[vdW-DF-C09] Rh2Cd3AuZn6 (I4mm, #107) (remark: doubtful: it includes the strain energy of another functional's geometry): energy of mixing from RhAu2Zn3 and RhCd2Zn3 in the P4/mmm structure = -11.57 meV/atom